Task: estimate the r²SCAN+rVV10 result for the reaction O-Si(OEt)3* + H2O + H2O → O-Si(OH)(OEt)2* + EtOH + H2O (co-reactant's ligand exchange; following O-H* + Si(OEt)4 → O-Si(OEt)3* + EtOH; the grafted Si is bonded to one O of the surface) on α-cristobalite SiO2(101) surface with a single-silanol density of 4.9 nm⁻² (A = 1.63 nm² per surface cell) (remark: this method missed its lab check on barriers; a lower path may exist).
Answer: activation energy from the adsorbed state 1.42 eV, apparent activation energy (TS relative to the separated reactants) 0.17 eV, ΔE‡_rev (adsorbed products) 0.65 eV and effective energy barrier including the desorption step (largest climb from any state to any later state) 1.46 eV

Q: What does RPBE//r²SCAN+rVV10 give for the etch step *NH + HCl(g) → Cl (on 2 Mo) + *NH-H (HCl splitting its H-Cl bond; once the site has reacted with 1 HCl) on bare β-Mo2N(001) (1.44 nm² cell) (remark: not checked against measurements; a barrierless path may exist; a higher saddle may lie on the way; a lower path may exist; its electronic state is in doubt; r2SCAN+rVV10's magnetism here may be an artefact; the saddle covers only a later part of the step; the surface is metastable, as it has a lower form)?
A: The reaction barrier with respect to the path's starting point is 1.37 eV and the energy of the transition state relative to the isolated reactants is -0.24 eV.